1. zinc oxide (ZnO), Cu–Sn defect pair (Cu_Zn–Sn_Zn), charge +2, spin 1/2, about C1 symmetry, nucleus: O with 4 Zn at 1.96 to 1.98 Å, 4.88 Å from the atom with the most spin: PBEsol on HSE06 geometries a_iso(¹⁷O) -1.94 MHz, uniaxial hyperfine constant b of the oxygen-17 nucleus (A∥ = a + 2b) -2.02 MHz, ¹⁷O CQ -0.42 MHz, ∫(ρ↑ − ρ↓) dV over the atom's Voronoi cell 0.012 electrons
2. m-hafnium oxide, Nb–S defect pair (Nb_Hf–S_O), charge -1, spin 1, on the O site with 3 Hf at a mean 2.08 Å, about C1 symmetry, nucleus: O with 3 Hf at 2.12 to 2.23 Å and 1 Nb at 2.17 Å, 2.17 Å from the atom with the most spin: HSE06 a_iso(¹⁷O) -0.57 MHz, uniaxial hyperfine constant b of the oxygen-17 nucleus (A∥ = a + 2b) -2.30 MHz, ∫(ρ↑ − ρ↓) dV over the atom's Voronoi cell 0.070 electrons, local p-channel spin population (PAW-sphere projection) 0.019 electrons
3. bixbyite yttrium oxide, Hf–N defect pair (Hf_Y–N_O), charge -1, spin 1/2, on the Y site with 6 O at a mean 2.28 Å, about C1 symmetry, nucleus: O with 4 Y at 2.21 to 2.28 Å, 4.15 Å from the atom with the most spin: HSE06 a_iso(¹⁷O) -15.0 MHz, uniaxial hyperfine constant b of the oxygen-17 nucleus (A∥ = a + 2b) -3.31 MHz, ¹⁷O CQ -0.85 MHz, ηQ 0.88, ∫(ρ↑ − ρ↓) dV over the atom's Voronoi cell 0.065 electrons, net s-electron spin within the atom's projector augmented-wave sphere 0.002 electrons
4. monoclinic zirconia, Cr substituting for Zr (Cr_Zr), charge -2, spin 2, about C1 symmetry, nucleus: O with 3 Zr at 2.07 to 2.16 Å, 2.78 Å from the atom with the most spin: DD-PBE0 on HSE06 geometries a_iso(¹⁷O) -4.48 MHz, uniaxial hyperfine constant b of the oxygen-17 nucleus (A∥ = a + 2b) -0.72 MHz, ¹⁷O CQ -0.69 MHz, ∫(ρ↑ − ρ↓) dV over the atom's Voronoi cell 0.021 electrons
5. α-alumina (#167), Ca–vacancy defect pair (Ca_Al–Va_O), charge +2, spin 1/2, about C1 symmetry, nucleus: O with 4 Al at 1.86 to 2.00 Å, 2.61 Å from the atom with the most spin: HSE06 a_iso(¹⁷O) -2.19 MHz, uniaxial hyperfine constant b of the oxygen-17 nucleus (A∥ = a + 2b) -5.13 MHz, ¹⁷O CQ 2.36 MHz, ηQ 0.61, ∫(ρ↑ − ρ↓) dV over the atom's Voronoi cell 0.026 electrons, net s-electron spin within the atom's projector augmented-wave sphere 0.001 electrons
6. ordered Hf0.5Zr0.5O2 (#7), W–vacancy defect pair (W_Hf–Va_Zr), polar orthorhombic phase, Hf and Zr in alternate (001) planes, charge -1, spin 1/2, about C1 symmetry, nucleus: O with 1 Hf at 2.12 Å, 1 Zr at 2.13 Å and 1 O at 2.22 Å, with the most spin: DD-PBE0 on HSE06 geometries (remark: this charge is never the stable one) a_iso(¹⁷O) -41.9 MHz, uniaxial hyperfine constant b of the oxygen-17 nucleus (A∥ = a + 2b) -122 MHz, ¹⁷O CQ -13.4 MHz, ∫(ρ↑ − ρ↓) dV over the atom's Voronoi cell 0.804 electrons
7. beta-gallium oxide, Hf–Li defect pair (Hf_Ga–Li_Ga), charge +1, spin 1, on the Ga site with 4 O at a mean 1.84 Å and the Ga site with 6 O at a mean 2.00 Å, about C1 symmetry, nucleus: O with 1 Li at 1.94 Å and 2 Ga at 2.01 to 2.02 Å, with the most spin: DD-PBE0 on HSE06 geometries a_iso(¹⁷O) -24.9 MHz, uniaxial hyperfine constant b of the oxygen-17 nucleus (A∥ = a + 2b) -67.5 MHz, ¹⁷O CQ -14.9 MHz, ∫(ρ↑ − ρ↓) dV over the atom's Voronoi cell 0.929 electrons
8. rutile GeO2 (P42/mnm), Rh on Ge's site, charge +1, spin 1, about D2h symmetry, nucleus: O with 3 Ge at 1.88 to 1.91 Å, 3.45 Å from the atom with the most spin, mean of 4 alike: PBEsol on HSE06 geometries a_iso(¹⁷O) -2.23 MHz, uniaxial hyperfine constant b of the oxygen-17 nucleus (A∥ = a + 2b) -0.54 MHz, ¹⁷O CQ 7.79 MHz, ∫(ρ↑ − ρ↓) dV over the atom's Voronoi cell 0.010 electrons
9. magnesium oxide (MgO), Fe substituting for Mg (Fe_Mg), charge +2, spin 2, about D4h symmetry, nucleus: O with 1 Fe at 2.09 Å and 5 Mg at 2.11 to 2.16 Å, 2.09 Å from the atom with the most spin, mean of 2 alike: PBEsol on HSE06 geometries a_iso(¹⁷O) -13.5 MHz, uniaxial hyperfine constant b of the oxygen-17 nucleus (A∥ = a + 2b) -4.14 MHz, ¹⁷O CQ -1.77 MHz, ∫(ρ↑ − ρ↓) dV over the atom's Voronoi cell 0.160 electrons
10. zirconium silicate (ZrSiO4) (#141), vacancy–vacancy defect pair (Va_O–Va_O), charge -3, spin 1/2, about C1 symmetry, nucleus: O with 1 Si at 1.71 Å and 2 Zr at 2.12 to 2.20 Å, 3.9 Å from the atom with the most spin: DD-PBE0 on HSE06 geometries a_iso(¹⁷O) 6.72 MHz, uniaxial hyperfine constant b of the oxygen-17 nucleus (A∥ = a + 2b) -1.26 MHz, ¹⁷O CQ -3.16 MHz, ∫(ρ↑ − ρ↓) dV over the atom's Voronoi cell -0.004 electrons
11. α-quartz silica (#154), Zr–Zr defect pair (Zr_Si–Zr_Si), charge +1, spin 1/2, about C1 symmetry, nucleus: O with 1 Si at 1.62 Å and 1 Zr at 1.90 Å, 2.51 Å from the atom with the most spin: DD-PBE0 on HSE06 geometries a_iso(¹⁷O) -7.99 MHz, uniaxial hyperfine constant b of the oxygen-17 nucleus (A∥ = a + 2b) -6.32 MHz, ¹⁷O CQ -2.83 MHz, ∫(ρ↑ − ρ↓) dV over the atom's Voronoi cell 0.031 electrons